Calculated properties

According to WC, SiSn (space group P6₃mc, No. 186) (under biaxial strain of +1% in the (0001) plane) has a mean atomic volume of 28 Å^3/atom.
According to DFT-PBEsol, the lanthanum rhodium gallium silicide LaRhGa₄Si₂ (space group P4/mmm, No. 123) has a mean atomic volume of 18 Å^3/atom.
At the PET-OMAD-S (machine-learned potential) level, the Ca-Ir-Zn-Sn compound Ca₂Ir₄ZnSn₃ (space group P4̄m2, No. 115) (remark: without LO-TO splitting) shows a maximum zone-center phonon frequency (no LO-TO splitting) of 235 cm^-1.
According to HSEsol, SrCuMnGe2 (space group I-4m2) (+1% uniaxial strain along [001]) has a DOS within ~0.2 eV of EF of 0.212 states/eV per atom, a spin polarisation near the Fermi level of 31.29 % and a highest spin magnetic moment among all atomic sites of 4.184 μ_B.
At the DFT-PBEsol level, C₁₀H₃₄N₄Li₂O₂₂P₄ (space group P1̄, No. 2) shows a theoretical band gap of 4.3 eV.
According to DFT-PBEsol, the Rh-Co compound Rh₅Co (space group Cmmm, No. 65) has a formation enthalpy of 0.0 eV per atom.
According to hybrid DFT (HSE06), the indium gallium nitride In₆GaN₇ (space group R3, No. 146) (uniaxially strained by -1.2% along [11̄00]) has a theoretical band gap of 0.7 eV.
At the rev-vdW-DF2 level, the manganese iridium oxide MnIr₃O₈ (space group R3̄m, No. 166) ([112̄0] axis strained by +2%, remaining dimensions unchanged) shows a magnetization M of 0.2 μB/atom.